According to r2SCAN+rVV10, amorphous Ge-S-Te (33 at.% S and 33 at.% Te, balance Ge) (remark: a learned potential made the glass) has a mass per unit volume of 4.249 g/cm3, a Young's modulus of elasticity of 20.7 GPa, a mean number of nearest neighbours of 2.67, an avg. bond length of 2.442 angstrom and a formation energy E_f of -0.111 eV/atom. At the r2SCAN+rVV10 level, amorphous Si-Al-P-Zr-O (cation ratio Si:Al:P:Zr = 46:37:12:5) (remark: a learned potential made the glass) shows a mass per unit volume of 2.533 g/cm3, a Young's modulus of elasticity of 75.3 GPa, an average cation CN of 4.19, an avg. bond length of 1.702 angstrom and a formation energy E_f of -2.98 eV/atom. At the r2SCAN+rVV10 level, amorphous Y64Ta36 oxide (remark: a learned potential made the glass) shows a mass per unit volume of 6.488 g/cm3, a Young's modulus of elasticity of 113 GPa, an average cation CN of 6.41, an avg. bond length of 2.206 angstrom and a formation energy E_f of -3.58 eV/atom. At the r2SCAN+rVV10 level, amorphous Al-Hf-Ta-O (cation ratio Al:Hf:Ta = 60:31:9) (remark: a learned potential made the glass) shows a mass per unit volume of 6.056 g/cm3, a Young's modulus of elasticity of 148 GPa, an average cation CN of 5.31, an avg. bond length of 1.941 angstrom and a formation energy E_f of -3.36 eV/atom. According to r2SCAN+rVV10, amorphous In-Ge-Sn-O (cation ratio In:Ge:Sn = 66:24:10) (remark: a learned potential made the glass) has a mass per unit volume of 6.286 g/cm3, a Young's modulus of elasticity of 103 GPa, an average cation CN of 5.46, an avg. bond length of 2.077 angstrom and a formation energy E_f of -1.78 eV/atom. According to r2SCAN+rVV10, amorphous Al34Zn29Si20Ge17 oxide (remark: a learned potential made the glass) has a mass per unit volume of 3.771 g/cm3, a Young's modulus of elasticity of 90.6 GPa, an average cation CN of 4.32, an avg. bond length of 1.826 angstrom and a formation energy E_f of -2.47 eV/atom. At the r2SCAN meta-GGA level, amorphous Zr-B (33 at.% B, balance Zr) (remark: a learned potential made the glass) shows a mass per unit volume of 6.141 g/cm3, a mean number of nearest neighbours of 11.4, an avg. bond length of 2.894 angstrom and a formation energy E_f of -0.250 eV/atom. At the r2SCAN meta-GGA level, amorphous Fe-B-Co (27 at.% B and 16 at.% Co, balance Fe) (remark: a learned potential made the glass) shows a mass per unit volume of 7.410 g/cm3, a mean number of nearest neighbours of 12.1, an avg. bond length of 2.414 angstrom and a formation energy E_f of -0.0180 eV/atom. At the r2SCAN+rVV10 level, amorphous Si₂₅.₁Al₁₀.₂B₃.₉O₃₉.₅N₂₁.₃ (remark: a learned potential made the glass) shows a mass per unit volume of 2.725 g/cm3, a Young's modulus of elasticity of 134 GPa, an average cation CN of 4.00, an avg. bond length of 1.701 angstrom and a formation energy E_f of -2.22 eV/atom. According to r2SCAN+rVV10, amorphous Te-Ge-Sb (15 at.% Ge and 14 at.% Sb, balance Te) (remark: a learned potential made the glass) has a mass per unit volume of 5.662 g/cm3, a Young's modulus of elasticity of 21.3 GPa, a mean number of nearest neighbours of 2.59, an avg. bond length of 2.782 angstrom and a formation energy E_f of 0.0493 eV/atom. At the a learned potential level, amorphous Si₁₄.₄Y₁₄.₄Ta₈.₁O₄₈.₇N₁₄.₅ shows a density (d) of 5.078 g/cm3, a total atom concentration of 74.06 atoms/nm³ and an average cation coordination of 5.338. According to r2SCAN+rVV10, amorphous In-Mg-Sn-Zn-O (cation ratio In:Mg:Sn:Zn = 56:21:16:7) (remark: a learned potential made the glass) has a mass per unit volume of 6.161 g/cm3, a Young's modulus of elasticity of 112 GPa, an average cation CN of 5.36, an avg. bond length of 2.109 angstrom and a formation energy E_f of -1.95 eV/atom. According to r2SCAN+rVV10, amorphous Zr₃₁.₃Hf₅.₅O₄₂.₃N₂₀.₉ (remark: a learned potential made the glass) has a mass per unit volume of 6.199 g/cm3, a Young's modulus of elasticity of 150 GPa, an average cation CN of 6.16, an avg. bond length of 2.154 angstrom and a formation energy E_f of -2.96 eV/atom. At the r2SCAN+rVV10 level, amorphous La-Si-Al-O (cation ratio La:Si:Al = 51:40:9) (remark: a learned potential made the glass) shows a mass per unit volume of 4.763 g/cm3, a Young's modulus of elasticity of 82.7 GPa, an average cation CN of 5.77, an avg. bond length of 2.229 angstrom and a formation energy E_f of -3.45 eV/atom. According to r2SCAN+rVV10, amorphous Zn-Ge-In-Hf-O (cation ratio Zn:Ge:In:Hf = 33:30:29:8) (remark: a learned potential made the glass) has a mass per unit volume of 5.911 g/cm3, a Young's modulus of elasticity of 90.6 GPa, an average cation CN of 4.84, an avg. bond length of 2.000 angstrom and a formation energy E_f of -1.89 eV/atom. According to r2SCAN+rVV10, amorphous Zr52Hf39Si9 oxide (remark: a learned potential made the glass) has a mass per unit volume of 6.825 g/cm3, a Young's modulus of elasticity of 135 GPa, an average cation CN of 6.23, an avg. bond length of 2.092 angstrom and a formation energy E_f of -3.62 eV/atom. At the r2SCAN+rVV10 level, amorphous In-Si-Ga-O (cation ratio In:Si:Ga = 66:26:8) (remark: a learned potential made the glass) shows a mass per unit volume of 5.615 g/cm3, a Young's modulus of elasticity of 98.0 GPa, an average cation CN of 5.13, an avg. bond length of 2.032 angstrom and a formation energy E_f of -2.14 eV/atom. According to r2SCAN meta-GGA, amorphous Zr-Ni-P-Ti (25 at.% Ni, 11 at.% P and 9 at.% Ti, balance Zr) (remark: a learned potential made the glass) has a mass per unit volume of 6.639 g/cm3, a mean number of nearest neighbours of 12.0, an avg. bond length of 2.954 angstrom and a formation energy E_f of -0.453 eV/atom. At the r2SCAN+rVV10 level, amorphous Al₃₂.₄Mg₇.₉Ba₃.₅O₄₈.₉N₇.₃ (remark: a learned potential made the glass) shows a mass per unit volume of 3.337 g/cm3, a Young's modulus of elasticity of 130 GPa, an average cation CN of 4.54, an avg. bond length of 1.982 angstrom and a formation energy E_f of -2.91 eV/atom. According to r2SCAN+rVV10, amorphous Hf-Al-Ti-O (cation ratio Hf:Al:Ti = 44:28:28) (remark: a learned potential made the glass) has a mass per unit volume of 6.558 g/cm3, a Young's modulus of elasticity of 144 GPa, an average cation CN of 5.78, an avg. bond length of 1.999 angstrom and a formation energy E_f of -3.48 eV/atom. According to r2SCAN+rVV10, amorphous Mg-Al-Hf-O (cation ratio Mg:Al:Hf = 47:34:19) (remark: a learned potential made the glass) has a mass per unit volume of 4.710 g/cm3, a Young's modulus of elasticity of 138 GPa, an average cation CN of 4.94, an avg. bond length of 1.974 angstrom and a formation energy E_f of -3.22 eV/atom. At the a learned potential level, amorphous As27Sb23Ge8Te34.4Se7.6 shows a density (d) of 5.474 g/cm3, a total atom concentration of 31.71 atoms/nm³ and a mean number of nearest neighbours per atom of 2.905. According to r2SCAN+rVV10, amorphous Si-Ge-B-P-O (cation ratio Si:Ge:B:P = 41:27:16:16) (remark: a learned potential made the glass) has a mass per unit volume of 2.708 g/cm3, a Young's modulus of elasticity of 57.3 GPa, an average cation CN of 3.94, an avg. bond length of 1.614 angstrom and a formation energy E_f of -2.44 eV/atom. According to r2SCAN+rVV10, amorphous Si₃₅.₁Ba₈.₂O₁₃N₄₃.₆ (remark: a learned potential made the glass) has a mass per unit volume of 3.610 g/cm3, a Young's modulus of elasticity of 131 GPa, an average cation CN of 4.71, an avg. bond length of 2.105 angstrom and a formation energy E_f of -1.56 eV/atom.